DFT results

Formula & Space group & Case & Method & Result \\
\hline
manganese(II) chloride & #12 & (001) biaxial strain, ε = +2.4% & DFT-PBEsol & largest single-site spin moment (m_max) 4.462 μB \\
Zr3NbMo2N6 & #8 & (010) biaxial strain, ε = +1% & DFT-r2SCAN & length of lattice vector a 15.70 Å; lattice constant b 3.088 Å; lattice constant c 5.770 Å; density 7.628 g/cm³; ⟨d_NN⟩ 2.210 Å; shortest Mo–neighbor distance in the first coordination shell 2.210 Å \\